Computed values

Within r2SCAN, the interface between ScB2 and Si(001) is found to have a specific interface energy γi of 1.61 J/m².
TaSi2(11−21) covered by Na(110) was studied in r2SCAN+rVV10, where its W_sep equals 1.27 J/m², its effective work of adhesion min(W_sep, 2γ_metal) equals 0.53 J/m², its Young–Dupré contact angle equals 0 deg and its interfacial separation equals 2.38 angstrom.